Simulation summary

Task: estimate the LDA+U result for CoY2BaO5 (Immm).
Answer: max. atomic spin moment m_s 2.698 μ_B

Task: estimate the DFT-PBEsol result for 19H-silicon carbide (+2.25% isotropic strain within the (11-20) plane).
Answer: orientationally averaged effective hole mass (harmonic average) 0.688 m0, strain energy per atom 17.31 meV atom⁻¹ and mean in-plane stress (negative in compression) 11.61 GPa
Measurements on unstrained SiC (4H, P63mc) find a hole mass of 1 m_e (300 K).

Q: What does GW (G₀W₀@PBE) give for h-BN (P63/mmc) (-1.5% biaxial strain in the (0001) plane)?
A: The theoretical energy band gap is 5.10 eV.
As measured, unstrained BN (hexagonal, P63/mmc) has a band gap of 5.95 eV (single crystal, direct).

Q: What does DFT-PBEsol give for Co5Re3 (Pmm2) (-2.4% isotropic strain within the (010) plane)?
A: The net magnetization is 0.58 μB per atom.